We ran DD-RSH-CAM on F incorporated on the Te sublattice in BiSbTe3 [P2/m] (an ordered alloy, on the 1e site with 2 Sb + 4 Bi neighbours at a mean 3.23 Å) and found that its r_min(F–Bi), charge state q = +1 is 2.41 angstrom, its fluorine displacement from the lattice site in the +1 charge state is 1.13 angstrom, its r_min(F–Sb), charge state q = -1 is 2.48 angstrom and its fluorine displacement from the lattice site in the -1 charge state is 1.36 angstrom.